- CuNi2P2O8 in P21/c: r2SCAN+U energy separation between the spin-up and spin-down valence band maxima 0.21 eV, CBM offset between the two spin channels 1.60 eV
- CuRb2ClF3 in Aea2: r2SCAN+U energy separation between the spin-up and spin-down valence band maxima 0.50 eV, CBM offset between the two spin channels 2.43 eV
- TlCeCr2O8 in C2/m: r2SCAN+U energy separation between the spin-up and spin-down valence band maxima 2.48 eV, CBM offset between the two spin channels 0.02 eV
- C18H28CoF6O6 in P-1: r2SCAN+rVV10 energy separation between the spin-up and spin-down valence band maxima 0.38 eV, CBM offset between the two spin channels 0.17 eV
- C6H8Mn3O10P2 in P21/c: r2SCAN+rVV10 energy separation between the spin-up and spin-down valence band maxima 0.75 eV, CBM offset between the two spin channels 0.11 eV
- NiCuF4 in Cmmm: r2SCAN+U energy separation between the spin-up and spin-down valence band maxima 0.32 eV, CBM offset between the two spin channels 2.05 eV
- PaHgRb2Cl6 in R3: r2SCAN+rVV10 energy separation between the spin-up and spin-down valence band maxima 1.74 eV, CBM offset between the two spin channels 0.37 eV
- CoAgKBr4 in I-4: r2SCAN+U+rVV10 energy separation between the spin-up and spin-down valence band maxima 0.03 eV, CBM offset between the two spin channels 0.80 eV
- C26H38CuN4O8 in P1: r2SCAN+rVV10 energy separation between the spin-up and spin-down valence band maxima 0.58 eV, CBM offset between the two spin channels 1.79 eV
- CuFe2P4O14 in P21/c: r2SCAN+U energy separation between the spin-up and spin-down valence band maxima 0.36 eV, CBM offset between the two spin channels 0.49 eV
- NpCaLi2Cl8 in P-1: r2SCAN+U energy separation between the spin-up and spin-down valence band maxima 0.22 eV, CBM offset between the two spin channels 0.73 eV
- Ca6EuO17P4 in R-3m: r²SCAN energy separation between the spin-up and spin-down valence band maxima 3.22 eV, CBM offset between the two spin channels 0.14 eV
- Mn5Si3O12 in I41/a: r2SCAN+U energy separation between the spin-up and spin-down valence band maxima 1.61 eV, CBM offset between the two spin channels 1.83 eV
- Rb2U3SnS8 in R3m: r2SCAN+rVV10 energy separation between the spin-up and spin-down valence band maxima 1.24 eV, CBM offset between the two spin channels 0.67 eV
- CsTlNpF6 in P312: r2SCAN+U energy separation between the spin-up and spin-down valence band maxima 1.56 eV, CBM offset between the two spin channels 0.24 eV
- C28H46Ni in P-1: r2SCAN+rVV10 energy separation between the spin-up and spin-down valence band maxima 1.56 eV, CBM offset between the two spin channels 1.56 eV
- Na2VSiO7C in P21/m: r2SCAN+U energy separation between the spin-up and spin-down valence band maxima 1.23 eV, CBM offset between the two spin channels 0.75 eV
- CaAl3(BO3)4 in R32: r²SCAN energy separation between the spin-up and spin-down valence band maxima 0.16 eV, CBM offset between the two spin channels 6.93 eV
- KTl2CrBr6 in R-3: r2SCAN+U+rVV10 energy separation between the spin-up and spin-down valence band maxima 0.23 eV, CBM offset between the two spin channels 1.49 eV
- CsUP2O8 in C2/m: r2SCAN+U energy separation between the spin-up and spin-down valence band maxima 0.19 eV, CBM offset between the two spin channels 0.21 eV
- NpRbCsF6 in P-31c: r2SCAN+U energy separation between the spin-up and spin-down valence band maxima 2.72 eV, CBM offset between the two spin channels 0.24 eV
- NaGeVSe3 in P21/m: r2SCAN+rVV10 energy separation between the spin-up and spin-down valence band maxima 0.08 eV, CBM offset between the two spin channels 0.76 eV
- Cr4OF11 in P1: r2SCAN+U energy separation between the spin-up and spin-down valence band maxima 2.03 eV, CBM offset between the two spin channels 2.23 eV
- NaVAsO7C in P21: r2SCAN+U energy separation between the spin-up and spin-down valence band maxima 0.74 eV, CBM offset between the two spin channels 0.73 eV